Simulation summary

| crystal | system | method | remark | Bader charge of C (ground state) [e] | Bader charge of C (with the core hole, counting its charge) [e] | adsorbate's gain of Bader electrons with the core hole (which overstates the charge transfer) | range of the initial-state C 1s shifts over the like atoms (highest less lowest) [eV] |
|---|---|---|---|---|---|---|---|
| amorphous SiO2 with 4.1 F per nm² | C atom (bonded to H and 2 C; one of 3 alike) of intact adsorbed pyridine, coverage 0.69 per nm² | r2SCAN on r2SCAN+rVV10 geometries | one small patch, and a learned potential made the glass; the surface is metastable, as it has a lower form | 0.03 | -1.24 | 0.09 | 0.35 |